DFT results

[DFT (PBEsol)] amorphous SiO₂ surface model (OH coverage = 4.1 nm⁻²), band of the antisymmetric N-C stretch of CH3 bonded to N (mixed with the rock of CH3 bonded to N; one mode per cell) at the reacting site before the step O-H* + O-Hf(C5H5)(NMe2)2* → (O)2Hf(C5H5)(NMe2)* + HNMe2 (earlier: HfCp(NMe2)3 binds at O-H and loses NMe2 as HNMe2), 1.5 nm² cell (remark: one small patch, and a learned potential made the glass): mean bond length ⟨r⟩ of the stretching bonds = 1.448 Å
[r2SCAN+rVV10] otherwise H-covered Si(110), band of the Ge-Si stretch of SiH3 bonded to Ge (mixed with the motion of the slab's own bonds; one mode per cell) at the reacting site after the step SiH4(g) → SiH3* + H* (at two bonded surface atoms (bare Ge and bare Ge)), 1.3 nm² cell (remark: the product may have lower forms): mean bond length ⟨r⟩ of the stretching bonds = 2.386 Å, Cartesian interatomic force constant along the bond = 8.1 eV/Å²
[r2SCAN+rVV10] β-Si3N4(0001) with 6.0 NH2 and 6.0 NH per nm², band of the symmetric N-C stretch of CH3 bonded to N (mixed with the rock of CH3 bonded to N; 2 modes per cell) at the reacting site after the step N-H* + SiMe2(NMe2)2 → N-SiMe(NMe2)2* + CH4, 1.5 nm² cell (remark: the product may have lower forms): mean bond length ⟨r⟩ of the stretching bonds = 1.449 Å, Cartesian interatomic force constant along the bond = 20.8 eV/Å², contrib. of named motion to band = 42 %